Calculated properties

[r2SCAN+rVV10] (001)-oriented monoclinic HfO2 after surface hydroxylation (7.6 × 10¹⁴ OH/cm² in bridging sites), surface Hf atom (bonded to 7 O; 1.4 Å below the adsorbate-free surface's top heavy atom) beside reacted XeF2 (split into Xe (with no bond to the surface) and 2 × F (on Hf)), coverage 0.95 × 10¹⁴ cm⁻² (remark: other products may be lower): distance from Hf to its nearest bonded O neighbour = 1.95 Å, maximum Hf–O bond length = 2.48 Å